σ-Ni2P2O7 (#14), neutral vacant oxygen site (Va_O) (site 1 of 4), supercell size: 44 atoms
functional: HSE06
remark: not the ground state
calculated maximum bandgap in the neighbourhood of the Fermi energy: 4.716 eV
calculated energy gap between occupied and unoccupied states: 4.716 eV
net spin magnetisation per cell: 16 μB
largest local spin magnetic moment μ_spin: 1.782 μB

Ga2SiS (#122)
functional: vdW-DF-cx
remark: doubtful: it includes the strain energy of another functional's geometry
ΔHf: -0.30 eV/atom